Calculated properties

Crystal; Symmetry; Theory; Magnetization [T]
TlCrGeS₃; P2₁/m; DFT-r2SCAN; 0.26